Calculated properties

With r²SCAN, we obtain for Pd at the Mo(110)/TiN(111) coincidence interface with Ti-terminated TiN (one solute atom per 0.98 nm², matched at 14:13 surface cells, rotated by 0.8°, TiN strained by 0.2% and -2.7%) (remark: not checked against measurements; an idealized interface, with no sites tried inside the TiN) a free-surface segregation energy from a substitutional site in bulk Mo (negative if bound) (solute on the Mo fracture surface) of -1.29 eV.
Calculations on Sb impurity at the Sigma 3 (112) symmetric tilt boundary about [1-10] in bcc Mo (one solute atom per 0.73 nm²) with r²SCAN (remark: not checked against measurements) yield a free-surface segregation energy from a substitutional site in bulk Mo (negative if bound) (solute at its most stable site on either fracture surface) of -3.25 eV.